{"formula": "LiNbO3-type lithium metatantalate", "xc": "DFT-PBEsol", "remark": "doubtful", "harmonic average of the effective mass of holes over crystal directions [m0]": 1.820}
{"formula": "LiCuTa2O6", "sg": "R32", "case": "1 + 1 superlattice", "xc": "DFT-PBEsol", "remark": "doubtful", "harmonic average of the effective mass of holes over crystal directions [m0]": 3.252}
{"formula": "CsRbSn2Br6", "sg": "P4/mmm", "case": "2 + 2 superlattice", "xc": "DFT-PBE", "harmonic average of the effective mass of holes over crystal directions [m0]": 0.069}
{"formula": "ordered WSe0.25Te1.75", "sg": "#6", "xc": "DFT-PBE", "remark": "doubtful", "harmonic average of the effective mass of holes over crystal directions [m0]": 0.506}
{"formula": "ordered Cs0.5Rb0.5AuTe", "sg": "#25", "case": "1 + 1 superlattice", "xc": "DFT-PBE", "remark": "doubtful", "harmonic average of the effective mass of holes over crystal directions [m0]": 0.702}
{"formula": "ordered Cd0.25Hg0.25Zn0.5S0.5Se0.5", "sg": "#156", "case": "3 + 3 superlattice", "xc": "DFT-r2SCAN", "harmonic average of the effective mass of holes over crystal directions [m0]": 0.373}
{"formula": "ScBN2", "sg": "#156", "xc": "DFT-PBEsol", "harmonic average of the effective mass of holes over crystal directions [m0]": 0.957}
{"formula": "CuTaO3", "sg": "R-3c", "xc": "DFT (LDA)", "remark": "doubtful", "harmonic average of the effective mass of holes over crystal directions [m0]": 2.700}
{"formula": "Al2AsPS4Se4", "sg": "#3", "case": "1 + 1 superlattice", "xc": "DFT (LDA)", "harmonic average of the effective mass of holes over crystal directions [m0]": 0.844}
{"formula": "ordered ZnSe0.5Te0.5", "sg": "#115", "xc": "AM05", "harmonic average of the effective mass of holes over crystal directions [m0]": 0.191}
{"formula": "BaFCl", "sg": "P4/nmm", "xc": "GLLB-SC", "harmonic average of the effective mass of holes over crystal directions [m0]": 1.703}
{"formula": "ordered Cd0.25Hg0.25Zn0.5Se0.5Te0.5", "sg": "#7", "case": "2 + 2 superlattice", "xc": "DFT-r2SCAN", "harmonic average of the effective mass of holes over crystal directions [m0]": 0.172}